DFT results

crystal & space group & system & method & average volume per atom [Å³ per atom] \\
\hline
BFe6Si2 & #189 & -1.5% biaxial strain in the (0001) plane & PET-OMat-S (machine-learned potential) & 10.6 \\
Ga2IrMn2Ni3 & #115 & - & r2SCAN meta-GGA & 12.6 \\